Simulation summary

[HSE06] KCuHfSeS2 (space group Cmcm, #63): calculated direct gap Eg^dir = 1.34 eV, calculated band gap in the presence of spin-orbit coupling = 1.30 eV, calculated spin-orbit-corrected direct band-gap energy = 1.32 eV
[GW (G0W0@r2SCAN)] magnesium cyanamide (space group R-3m, #166): calculated direct gap Eg^dir = 7.25 eV, Z factor at the valence band edge = 0.81, quasiparticle weight at the conduction band minimum = 0.84
[HSE06] Ni3O2(BO3) (space group Pbam): calculated direct gap Eg^dir = 1.20 eV
[HSE06] RaSn3Br8 (space group R-3m, #166): calculated direct gap Eg^dir = 2.97 eV, calculated band gap in the presence of spin-orbit coupling = 2.59 eV, calculated spin-orbit-corrected direct band-gap energy = 2.90 eV